At the HSE06 ΔSCF on r2SCAN geometries level, sulfur incorporated on the oxygen sublattice adjacent to interstitial nitrogen in monoclinic HfO2 (charge -3, on the O site with 3 Hf at 2.04 to 2.14 Å, atom: Hf with 5 O at 2.04 to 2.46 Å, 1 N at 2.06 Å and 1 S at 2.51 Å, 2.1 Å from the defect) (remark: such values missed their lab check, which had only other elements; the frozen core may make Hf's shifts 10 to 20% too large) shows a Hf 4f binding energy shift with respect to the pristine bulk of -1.26 eV.

At the DFT (r2SCAN) level, shear displacement of 1/3[1-100] across the (0001) slip plane in Ru [P63/mmc, No. 194] (under 3% tensile strain along the plane's normal, counting the work against that constant stress) (remark: not checked against measurements) shows a γus (normal relaxation only) of 802 mJ/m², a position of the unstable stacking fault as a fraction of the slip vector (normal relaxation only) of 0.55, an ideal shear strength (atoms relaxed only normal to the slip plane) of 15.55 GPa and a generalized stacking fault energy (GSFE) at the end of the slip path, relaxed only normal to the fault plane of 521 mJ/m².

According to ωB97M-V//ωB97X-D3(BJ), gaseous BMe(OEt) (name: ethoxo(methyl)boron) has a B 2p character of the vertically ionized orbital of 46 %, a B 2s character of the vertically ionized orbital of 23 %, an O 2p character of the vertically ionized orbital of 9 %, a H 1s character of the vertically ionized orbital of 6 %, a C 2p character of the vertically ionized orbital of 4 % and a fraction of the vertically ionized orbital outside the occupied free-atom shells of 9 %.

At the B3LYP-D4/C-PCM with no outer waters level, the aqueous species Au(H2O)4³⁺ (square planar, singlet) shows an oxygen–hydrogen bond length for the most positive hydrogen of 0.983 Å, a zero-point vibrational energy (ZPVE) of 276.8 kJ mol⁻¹, a harmonic Au–ligand symmetric stretching frequency of 516 cm-1 and a coordination number of the Au center of 4.

According to r2SCAN-D4/SMD//B3LYP-D4, the aqueous cleavage of the Si-O bond of SiF3-OGe(OH)3 (a cluster model of SiGe's oxide) by HF (3 further explicit waters, etchant at 1 mol/L, associative path) (remark: this method missed its lab check) has a Gibbs free energy change for forming the third intermediate (adduct) from the isolated reactants at 25 °C of -4.0 kJ mol⁻¹, a G(INT4, adduct) − G(separated reactants) at 25 °C of 10.3 kJ mol⁻¹, a G(TS5, Si–O cleavage) − G(separated reactants) at 25 °C of 13.9 kJ mol⁻¹ and a free energy of the product complex with respect to the isolated reactants at 25 °C of -4.9 kJ mol⁻¹.

According to ωB97X-D3(BJ), the product complex of the gas-phase silylation Al(CH3CH(CH3)O)(CH3)2 + SiH4 → Al(SiH3)(CH3)2 + CH3CH(CH3)OH (singlet) has a r_Al–O (bond cleaved in the reaction) of 1.98 Å, a Mayer bond order of the Al–O bond broken in the reaction of 0.45, a r_H–Si (bond cleaved in the reaction) of 3.89 Å, a Mayer bond order of the H–Si bond broken in the reaction of 0.00, a distance between the Al and Si atoms that become bonded in the reaction of 2.47 Å and a Mayer bond order of the Al–Si bond formed in the reaction of 0.84.

At the DFT (r2SCAN) level, an O atom (bonded to 3 In and 1 Zn; 3.37 Å from the defect) at an O vacancy holding one H (charge +1; as H on metal; the missing O was bonded to 4 In; nearest metals In at 2.1 Å, In at 2.2 Å, In at 2.8 Å, Zn at 3.2 Å and In at 3.2 Å) in amorphous In-Zn oxide (In:Zn = 1:1) (remark: such values missed their lab check; a learned potential made the glass; includes a lasting rearrangement of the glass) shows an electric quadrupole coupling constant C_Q of the O-17 nucleus of -2.47 MHz and a η (EFG) of 0.03.

According to DFT (r2SCAN), the perfect dislocation of 60° character in ZnS [F-43m, No. 216] (Burgers vector 1/2⟨110⟩, line along ⟨110⟩, glide plane (111), lowest core structure found, dipole array with cores 18 Å apart) (remark: not checked against measurements) has an elastic energy prefactor Kb²/(4π) of the dislocation line of 0.341 eV/Å and a mean dislocation formation volume per unit length for the S and Zn cores of 1.5 Å³/Å.

At the scalar-relativistic PBE0 level, an isolated pair of neutral O and P atoms (lowest electronic state found, head-on collision, by centre-of-mass energy) (remark: not checked against measurements) shows a distance of closest approach r0 at E = 1000 eV of 0.3242 Å and a distance of closest approach r0 at E = 3000 eV of 0.1939 Å.

At the r2SCAN-D4//ωB97X-D3(BJ) level, the gas-phase dissociative electron attachment e⁻ + ScH(OMe)2 → Sc(OMe)2 + H⁻ (remark: not checked against measurements) shows a 0 K thermochemical threshold energy of 2.28 eV.

According to ωB97X-D3(BJ), gaseous (CH2SiCl2)2⁻ (doublet, anion of: 1,1,3,3-tetrachloro-1,3-disilacyclobutane) has a zero-point vibrational energy (ZPVE) of 1.665 eV.

According to RPBE//rev-vdW-DF2, the reaction SiFI* → SiI* + F* on Ni-terminated δ-Ni2Si(100) (axes b < a < c) (remark: not checked against measurements; an adsorbate has partly split; a bond is so stretched that an adsorbate may be little more than its pieces) has a reaction energy with each species adsorbed separately of 0.86 eV.